DFT results

(101) surface of α-cristobalite SiO2 with 4.9 Si–H bonds per nm², reaction Si-H* + BuSH → Si-SBu* + H2 (BuSH = butanethiol), slab cell with a surface area of 1.63 nm² by r²SCAN+rVV10 → Bader net atomic charge of the reacting Si at the saddle point 3.19 e, Bader net atomic charge of the reacting S at the saddle point -0.43 e
amorphous Si3N4 with 4.3 NH2 and 4.3 NH per nm², reaction CH3O3S* + H2 → MeSO3H + H* at a full inhibitor layer of methanesulfonic acid (bound by MeSO3H + NH2* → CH3SO3* + NH3; 3.4 per nm²), 1.16 nm² cell by r²SCAN+rVV10 (remark: one patch of a glass that a learned potential made; the slab has a lower form) → Bader net atomic charge of the reacting Si at the saddle point 3.18 e